DFT results

the transition state in the aqueous oxidation of the Si-As bond of SiH2(OH)-AsH2 (a cluster model of arsenic-doped silicon) by ClO⁻, 3 further explicit waters, etchant at 1 mol/L, one-step oxidation; at this point: Si-O forms, As-O forms, Si-As breaks and O-Cl breaks / ωB97M-V/SMD//B3LYP-D4 / Wiberg bond order (WBO) of the silicon–arsenic bond to the leaving group 0.94 / intrinsic atomic orbital partial charge on the central silicon atom 0.97 e / IAO charge on the leaving As -0.12 e / Wiberg bond order (WBO) of the forming silicon–oxygen bond 0.18
intermediate in the aqueous oxidation of the Si-As bond of SiH2(OH)-AsH2 (a cluster model of arsenic-doped silicon) by peracetic acid with HF, 3 further explicit waters, etchant at 1 mol/L, its parts already together, multistep oxidation; at this point: adduct / ωB97M-V/SMD//B3LYP-D4 / Wiberg bond order (WBO) of the silicon–arsenic bond to the leaving group 0.80 / intrinsic atomic orbital partial charge on the central silicon atom 1.05 e / IAO charge on the leaving As -0.25 e